{"compound": "silicon carbide", "space_group": "P6_3mc", "system": "V substituting for Si at the C-core vacancy-type Frank partial dislocation, 4H polytype, Burgers vector 1/4[0001], line along ⟨11-20⟩, fault plane (0001), lowest core structure found, one defect per 12.3 Å of line", "method": "r2SCAN", "remark": "this method missed its lab check in Si", "binding energy to the dislocation (positive if they attract, charge 0) [eV]": 1.79, "binding energy to the dislocation (positive if they attract, charge +1) [eV]": 1.52, "binding energy to the dislocation (positive if they attract, charge -1) [eV]": 2.12}
{"compound": "hydroxylated (0001) slab of wurtzite ZnO (bridging OH: 5.6 nm⁻²)", "system": "surface O atom (bonded to 2 H and Zn; donating 2 H bonds to O; 0.6 Å above the adsorbate-free surface's top heavy atom) beside reacted iPrOH (split into C3H7O (on Zn) and H (on O)), coverage 0.92 per nm²", "method": "r²SCAN ΔSCF on r²SCAN+rVV10 geometries", "remark": "the slab has an unscreened polarization field; the slab's own field lowers the top's lines by roughly 0.2 eV against the substrate's; other products may be lower", "core-level O 1s binding energy (from the vacuum level of the adsorbate-free surface, calibrated to one measured line) [eV]": 535.50, "core-level O 1s binding-energy shift (relative to the substrate's own line) [eV]": 2.22, "initial-state part of the O 1s shift (relative to the substrate's own line) [eV]": 0.60}
{"compound": "the reaction SiH3Cl* → SiH3* + Cl* on Si-terminated NiSi2(111) precovered with 1.7 PF3 per nm²", "system": "1.15 nm² cell", "method": "harmonic transition-state theory on optB88-vdW//rev-vdW-DF2", "remark": "the same calculation in rev-vdW-DF2 missed its lab check on clean surfaces' barriers; an adsorbed state may be short-lived; only an estimate, as no saddle converged", "log10 of the backward rate constant in s⁻¹ (300 °C, per site at unit coverages)": -1.7}
{"compound": "an extra Ag atom in organosilicate glass (SiCOH) with two methyl groups to three Si", "system": "charge 0, mean over cells' lowest sites", "method": "r2SCAN", "remark": "not checked against measurements; the glass is a bond-switching model", "solution energy (against bulk Ag) [eV]": 2.63, "solution energy (against a free Ag atom) [eV]": -0.25}
{"compound": "formation of CH3CH2O* and H* from CH3CH2OH* on the Mo(110) slab with EtCp preadsorbed at a surface density of 2.3 nm⁻²", "system": "1.75 nm² cell", "method": "optB88-vdW//rev-vdW-DF2", "remark": "the same calculation in rev-vdW-DF2 missed its lab check on clean surfaces' barriers", "activation barrier from the adsorbed reactant [eV]": 0.13, "reverse activation barrier from the separately adsorbed products [eV]": 1.95}
{"compound": "Σ11 (113)[1-10] symmetric tilt grain boundary in L1₂ Al3Sc with Mn at the Al site", "system": "0.9 solute atoms per nm²", "method": "LDA + Landauer transport", "remark": "the same calculation in r2SCAN missed its lab check on pure metals' clean boundaries; what a magnetic solute adds depends strongly on the functional; may not be converged", "specific resistance of one spin channel alone (spin up) [fΩ m²]": 3.24, "specific resistance of one spin channel alone (spin down) [fΩ m²]": 3.42}
{"compound": "a regular Al-O bond near the interface of Al2O3 on Ge(001)", "system": "0.9 Å into the amorphous Al2O3 from interface 1, the upper (001) face of Ge against Al2O3, total charge 0, reaction: Al-O + HF → Al-F + H-O", "method": "r²SCAN+rVV10", "remark": "one path at one site in one model; the end is hardly a minimum; not checked against measurements", "energy of the final state relative to the neutral site alone and HF in the gas [eV]": 0.34}
{"compound": "alpha-quartz SiO2", "space_group": "P3221", "system": "S on O's site next to interstitial O, charge -1, spin 1/2, about C1 symmetry, nucleus: O with 2 Si at 1.59 to 1.77 Å, part of the defect, 2.4 Å from the atom with the most spin", "method": "r²SCAN on HSE06 geometries", "remark": "this charge is never the stable one", "net spin on the atom (in its Voronoi cell) [electrons]": 0.194}
{"compound": "reactant adduct in the vapor-phase protolysis step Ta(OH)2Br3 + H2O → Ta(OH)3Br2 + HBr", "system": "singlet", "method": "PBE0-D3(BJ)//ωB97X-D3(BJ)", "remark": "not checked against measurements", "enthalpy at 298 K relative to the separated reactants [kJ/mol]": -66.7}
{"compound": "monoclinic hafnia", "system": "nearest-neighbor V_O–H_i pair, on the O site with 4 Hf neighbours at a mean 2.20 Å, net spin 1 μB at charge 0 and 0 μB at charge -1, in a metastable form at charge 0", "method": "HSE06", "remark": "one charge is never the lowest (negative U)", "mass-weighted displacement ΔQ between the charge states (0/-1) [amu^½ Å]": 4.34, "largest displacement of an atom between the charge states (0/-1) [Å]": 1.56}
{"compound": "F at the Cu(111)/Ta-terminated rock-salt TaN(111) coincidence interface", "system": "one solute atom per 0.72 nm², matched at 13:9 surface cells, rotated by 13.9°, TaN strained by -2.3% and -2.3%", "method": "RPBE", "remark": "not checked against measurements; an idealized interface, with no sites tried inside the TaN; the partner has distorted", "segregation energy from a substitutional site in bulk Cu (negative if bound) (most stable site) [eV]": -1.47}
{"compound": "α-aluminum oxide", "space_group": "R-3c", "system": "nearest-neighbor Ca_Al–F_O pair, charge -2, atom: Ca with 5 O at 2.11 to 2.42 Å and 1 F at 2.18 Å, part of the defect", "method": "r2SCAN", "Bader charge of Ca (ground state) [e]": 1.44}
{"compound": "gas-phase dissociative ionization e⁻ + SeH(hmds) → Se(hmds) + H⁺ + 2 e⁻", "system": "hmds: bis(trimethylsilyl)amido", "method": "B2GP-PLYP-D3(BJ)//ωB97X-D3(BJ)", "remark": "not checked against measurements", "thermochemical threshold energy at 0 K [eV]": 16.29}
{"compound": "AlAs8Ga7", "space_group": "F-43m", "system": "B_As, an ordered alloy, on the 16e site with 4 Ga neighbours at a mean 2.46 Å, with the pure elements as reservoirs", "method": "r²SCAN with HSE06 band edges", "remark": "not checked against measurements", "formation energy with Fermi level in mid gap [eV]": 2.36, "most stable charge with Fermi level in mid gap [e]": -2}
{"compound": "Ga-Zn-O in the amorphous phase (Ga:Zn at. ratio 1:5)", "system": "Zn atom (bonded to 4 O; 3.59 Å from the defect) at interstitial H (charge -1; as H on metal; nearest metals Zn at 1.7 Å, Zn at 1.7 Å, Zn at 2.2 Å, Zn at 2.8 Å and Zn at 3.4 Å)", "method": "HSE06 on r²SCAN geometries", "remark": "such values missed their lab check; a learned potential made the glass; usually not the lowest form at this charge; the sign means little, as η is near 1", "quadrupole coupling C_Q of ⁶⁷Zn [MHz]": -7.4}
{"compound": "In-Ga-O in the amorphous phase (In:Ga at. ratio 1:5)", "system": "Ga atom (bonded to 5 O at 1.86 to 2.14 Å), defect-free, quenched sample 6", "method": "HSE06 on r²SCAN geometries", "remark": "such values missed their lab check; a learned potential made the glass", "quadrupole coupling C_Q of ⁷¹Ga [MHz]": -16.6}